Computed values

Within r²SCAN+rVV10, the Pt(001)/P4mm-PbTiO₃(001)/Pt(001) junction in short circuit (17 cation planes thick, ending in PbO, fcc Pt strained to fit the film, abrupt single-domain model, with Ca in place of all the outermost cations at its top interface, polarized away from the top interface, at the interface that the polarization points away from) (remark: not checked against measurements) is found to have an areal density of contacts from the film's O to the electrode's Pt of 6.6 per nm², a shortest length of contacts from the film's O to the electrode's Pt of 1.95 Å, a mean length of contacts from the film's O to the electrode's Pt of 1.95 Å, an areal density of contacts from the film's Ca to the electrode's Pt of 6.6 per nm², a shortest length of contacts from the film's Ca to the electrode's Pt of 2.94 Å and a mean length of contacts from the film's Ca to the electrode's Pt of 2.94 Å.
a shorted capacitor of polar (Pca21) Hf0.5Zr0.5O2 (111) between Pt(111) electrodes (4 cation planes thick, ordered alloy, fcc Pt strained to fit the film, abrupt single-domain model, polarization counted from cubic fluorite, at the interface that the polarization points toward) was studied in r²SCAN+rVV10 (remark: not checked against measurements; an electrode reconstructed), where its areal density of contacts from the film's O to the electrode's Pt equals 4.4 per nm², its shortest length of contacts from the film's O to the electrode's Pt equals 2.06 Å, its mean length of contacts from the film's O to the electrode's Pt equals 2.07 Å, its areal density of contacts from the film's Hf to the electrode's Pt equals 15.5 per nm², its shortest length of contacts from the film's Hf to the electrode's Pt equals 2.88 Å and its mean length of contacts from the film's Hf to the electrode's Pt equals 3.35 Å.
Within r²SCAN+rVV10, (0001)-oriented wurtzite ZnO between shorted (111)-oriented platinum electrodes (8 cation planes thick, fcc Pt strained to fit the film, abrupt single-domain model, at the interface that the polarization points away from) (remark: not checked against measurements) is found to have an areal density of contacts from the film's O to the electrode's Pt of 11.1 per nm², a shortest length of contacts from the film's O to the electrode's Pt of 2.17 Å, a mean length of contacts from the film's O to the electrode's Pt of 2.17 Å, an areal density of contacts from the film's Zn to the electrode's Pt of 3.7 per nm², a shortest length of contacts from the film's Zn to the electrode's Pt of 2.65 Å and a mean length of contacts from the film's Zn to the electrode's Pt of 2.65 Å.
the Pt(001)/P4mm-BaTiO₃(001)/Pt(001) junction in short circuit (17 cation planes thick, ending in TiO2, at -2% biaxial strain, fcc Pt strained to fit the film, abrupt single-domain model, at the interface that the polarization points away from) was studied in r²SCAN+rVV10 (remark: not checked against measurements), where its areal density of contacts from the film's O to the electrode's Pt equals 13.2 per nm², its shortest length of contacts from the film's O to the electrode's Pt equals 2.12 Å, its mean length of contacts from the film's O to the electrode's Pt equals 2.12 Å, its areal density of contacts from the film's Ti to the electrode's Pt equals 26.5 per nm², its shortest length of contacts from the film's Ti to the electrode's Pt equals 2.93 Å and its mean length of contacts from the film's Ti to the electrode's Pt equals 2.93 Å.
a shorted capacitor of tetragonal (P4mm) KNbO3 (001) between Pt(001) electrodes (17 cation planes thick, ending in KO, fcc Pt strained to fit the film, abrupt single-domain model, at the interface that the polarization points toward) was studied in r²SCAN+rVV10 (remark: not checked against measurements), where its areal density of contacts from the film's O to the electrode's Pt equals 6.3 per nm², its shortest length of contacts from the film's O to the electrode's Pt equals 2.16 Å, its mean length of contacts from the film's O to the electrode's Pt equals 2.16 Å, its areal density of contacts from the film's K to the electrode's Pt equals 31.7 per nm², its shortest length of contacts from the film's K to the electrode's Pt equals 2.79 Å and its mean length of contacts from the film's K to the electrode's Pt equals 3.49 Å.